With DFT-PBEsol, we obtain for orthorhombic PdAu₁₄In (space group Amm2, orthorhombic) a DOS near E_F (about ±0.4 eV) of 0.292 states/eV per atom.
Calculations on the (010) face of monoclinic MgSnPAs (space group Cc, monoclinic) (4.2 Å film) with DFT-PBEsol yield an electron affinity χ of 4.18 eV.
With DFT-r2SCAN, we obtain for As substituting for Ge (site 1 of 4) in Zr5Ti5Ge6 (space group Amm2) (1 in 12) an a-axis length of 5.358 angstrom, a cell parameter along the b axis of 13.44 angstrom, a unit-cell parameter c of 7.896 angstrom, an average distance from the impurity site to the 11 nearest atoms of 2.833 angstrom and an atomic volume change ΔΩ/Ω_0 of -0.155 %.
With DFT-HSE06, we obtain for tetragonal MnPd₂Ga (space group I4/mmm, tetragonal) (remark: doubtful: it includes the strain energy of another functional's geometry) an E_f of -0.76 eV per atom. In the lab, MnPd2Ga (L21, Fm-3m) shows a formation enthalpy of -218 kJ/mol.